DFT results

Within r2SCAN meta-GGA, Ni6Fe3S8 [R3m] (remark: the magnetic order is undecided) is found to have a magnetization M of 0.1 Bohr magnetons per atom.
indium bismuthide [#129] was studied in vdW-DF-cx, where its magnetization M equals 0.0 Bohr magnetons per atom.
AsMgPSn [#24] was studied in r2SCAN+rVV10, where its magnetization M equals 0.0 Bohr magnetons per atom.
Within HSE06 hybrid DFT, C4GeSi3 [#26] is found to have a magnetization M of 0.0 Bohr magnetons per atom.
Within r2SCAN meta-GGA, Ac4IrCSeI [C2/m] (remark: the magnetic order is undecided) is found to have a magnetization M of 0.0 Bohr magnetons per atom.
PtTe4 [#166] was studied in r2SCAN+rVV10, where its magnetization M equals 0.0 Bohr magnetons per atom.
Within r2SCAN meta-GGA, Co8Mn3Si5 [#221] is found to have a magnetization M of 1.1 Bohr magnetons per atom.
strontium aluminum tantalate [#166] was studied in HSE06 hybrid DFT, where its magnetization M equals 0.0 Bohr magnetons per atom.
Within HSE06 hybrid DFT, vysotskite (palladium(II) sulfide) [#84] is found to have a magnetization M of 0.0 Bohr magnetons per atom.
MgN4Zr3 [#221] was studied in DFT (PBEsol), where its magnetization M equals 0.0 Bohr magnetons per atom.
Within r2SCANh, HgGe5Si2SbAs [Imm2] is found to have a magnetization M of 0.0 Bohr magnetons per atom.
BiBO [#33] was studied in r2SCAN meta-GGA, where its magnetization M equals 0.0 Bohr magnetons per atom.
Al5Ga6MgNb3O24 [#8] was studied in r2SCANh, where its magnetization M equals 0.0 Bohr magnetons per atom.
Within HSE06+D3, platinum diphosphide [#166] is found to have a magnetization M of 0.0 Bohr magnetons per atom.
Within r2SCAN meta-GGA, Ti3Zr [#59] is found to have a magnetization M of 0.0 Bohr magnetons per atom.
Within r2SCAN meta-GGA, Y6IrO12 [R-3] is found to have a magnetization M of 0.0 Bohr magnetons per atom.
AlGa2GeOsTc [#5] was studied in r2SCAN meta-GGA, where its magnetization M equals 0.0 Bohr magnetons per atom.
Within r2SCAN meta-GGA, Fe17Ga6SbSc6 [#225] is found to have a magnetization M of 1.5 Bohr magnetons per atom.
ZnZrO3 [R-3c] was studied in r2SCAN+rVV10, where its magnetization M equals 0.0 Bohr magnetons per atom.
Within r2SCAN meta-GGA, Co6GeMn2Sb4Zr3 [#160] (remark: the magnetic order is undecided) is found to have a magnetization M of 0.5 Bohr magnetons per atom.
Within r2SCAN meta-GGA, Li2BC [R3m] is found to have a magnetization M of 0.0 Bohr magnetons per atom.
Within r2SCAN meta-GGA, MoN4V3 [#187] is found to have a magnetization M of 0.0 Bohr magnetons per atom.
Si14CP12H4 [Cm] was studied in r2SCAN meta-GGA, where its magnetization M equals 0.0 Bohr magnetons per atom.
Within HSE06 hybrid DFT, CdInLiMgTe4 [#82] is found to have a magnetization M of 0.0 Bohr magnetons per atom.